## gallium monoarsenide (GaAs), Mn_Ga, 300 K, defect conc. 1E20/cm3, q = -1, 5 unpaired e⁻, relaxation-time approx., excl. free-carrier scattering
PBEsol (partly with r2SCAN force constants) + T-matrix and Boltzmann transport results
remark: the same calculation in r2SCAN missed its lab check on dopants that give free carriers; the defect's scattering is probably a little low; leaves out scattering by the defect's spin or reorientation
phonon frequency (below which 50% of the heat is carried): 1.4 THz
phonon mean free path (below which 50% of the heat is carried): 200 nm

## IGZO (ZnInGaO₄) [R3m], Liᵢ, ordered model, q = +1, n_def = 1×10²⁰ cm⁻³, T = 300 K, BTE-RTA without phonon-carrier scattering
PBEsol (partly with r2SCAN force constants) + T-matrix and Boltzmann transport results
remark: the same calculation in r2SCAN missed its lab check on dopants that give free carriers; the defect's scattering is probably a little low; the real, disordered material conducts heat much less well
phonon frequency (below which 50% of the heat is carried): 1.5 THz
phonon mean free path (below which 50% of the heat is carried): 240 nm

## carbon (C) [Fd3̄m], Feᵢ, defect charge -1, spin moment 1 μ_B, 1×10²⁰ defects per cm³, 300 K, BTE-RTA, phonon-electron scattering not included
HSE06 (partly with r2SCAN force constants) + T-matrix and Boltzmann transport results
remark: the same calculation in r2SCAN missed its lab check on dopants that give free carriers; leaves out scattering by the defect's spin or reorientation; rough, as its spin state depends on the k-points
phonon frequency (below which 50% of the heat is carried): 7.4 THz
phonon mean free path (below which 50% of the heat is carried): 150 nm

## 3C-SiC [F-43m], B on C's site, charge -1, no free-carrier scattering, 1e20 defects/cm³, 300 K, relaxation-time approximation
HSE06 (partly with r2SCAN force constants) + T-matrix and Boltzmann transport results
remark: the same calculation in r2SCAN missed its lab check on dopants that give free carriers; the defect's scattering is probably a little low; the change in the bonds probably reaches beyond the atoms calculated
phonon frequency (below which 50% of the heat is carried): 5.1 THz
phonon mean free path (below which 50% of the heat is carried): 700 nm

## aluminium nitride (AlN), C_N, neutral charge state, 1 unpaired electron, defect concentration 1 × 10²⁰ cm⁻³, T = 300 K, RTA
HSE06 (partly with r2SCAN force constants) + T-matrix and Boltzmann transport results
remark: the same calculation in r2SCAN missed its lab check; leaves out scattering by the defect's spin or reorientation; from a small supercell, whose images affect the defect strongly
phonon frequency (below which 50% of the heat is carried): 5.4 THz
phonon mean free path (below which 50% of the heat is carried): 100 nm

## germanium (Ge), In_Ge, -1 charge state, 1 × 10²⁰ defects per cm³, at 300 K within the relaxation time approximation, excluding scattering by free carriers
HSE06 (partly with r2SCAN force constants) + T-matrix and Boltzmann transport results
remark: the same calculation in r2SCAN missed its lab check on dopants that give free carriers
phonon frequency (below which 50% of the heat is carried): 1.1 THz
phonon mean free path (below which 50% of the heat is carried): 770 nm

## zincblende GeSi [F4̄3m], Re_Si, ordered model, q = -1, n_def = 1×10²⁰ cm⁻³, T = 300 K, BTE-RTA without phonon-carrier scattering
r2SCAN + T-matrix and Boltzmann transport results
remark: this method missed its lab check on dopants that give free carriers; the real, disordered material conducts heat much less well
phonon frequency (below which 50% of the heat is carried): 1.5 THz
phonon mean free path (below which 50% of the heat is carried): 220 nm

## elemental silicon (Si), Cᵢ, defect charge +1, spin moment 1 μ_B, 1×10²⁰ defects per cm³, 300 K, BTE-RTA, phonon-electron scattering not included
PBEsol (partly with r2SCAN force constants) + T-matrix and Boltzmann transport results
remark: the same calculation in r2SCAN missed its lab check on dopants that give free carriers; leaves out scattering by the defect's spin or reorientation; from a small supercell, whose images affect the defect strongly
phonon frequency (below which 50% of the heat is carried): 1.4 THz
phonon mean free path (below which 50% of the heat is carried): 990 nm

## alpha-Ga2O3 [R-3c], Fe on Ga's site, neutral, 5 unpaired electrons, 1e20 defects/cm³, 300 K, relaxation-time approximation
r2SCAN + T-matrix and Boltzmann transport results
remark: this method missed its lab check; leaves out scattering by the defect's spin or reorientation
phonon frequency (below which 50% of the heat is carried): 2.6 THz
phonon mean free path (below which 50% of the heat is carried): 70 nm

## magnesium monoxide (MgO), Ge_Mg, +2 charge state, 1 × 10²⁰ defects per cm³, at 300 K within the relaxation time approximation, excluding scattering by free carriers
PBEsol (partly with r2SCAN force constants) + T-matrix and Boltzmann transport results
remark: the same calculation in r2SCAN missed its lab check on dopants that give free carriers; the defect's scattering is probably a little low
phonon frequency (below which 50% of the heat is carried): 5.9 THz
phonon mean free path (below which 50% of the heat is carried): 28 nm

## BN [F-43m], Ta on B's site, neutral, 2 unpaired electrons, 1e20 defects/cm³, 300 K, relaxation-time approximation
r2SCAN + T-matrix and Boltzmann transport results
remark: this method missed its lab check; leaves out scattering by the defect's spin or reorientation
phonon frequency (below which 50% of the heat is carried): 12 THz
phonon mean free path (below which 50% of the heat is carried): 80 nm

## bixbyite indium sesquioxide, Co_In, 1×10²⁰ cm⁻³ of neutral defects at In(S₆) sites, BTE-RTA at 300 K
r2SCAN + T-matrix and Boltzmann transport results
remark: this method missed its lab check
phonon frequency (below which 50% of the heat is carried): 1.5 THz
phonon mean free path (below which 50% of the heat is carried): 120 nm